Al₄Sb₃As [P4̄3m], B dopant on an As site (B(As)), chemically ordered alloy
functional: r²SCAN+rVV10
distance from the B atom to its nearest neighbour, Al (charge 0): 2.10 Å
displacement of the B atom from the lattice site (charge 0): 0.02 Å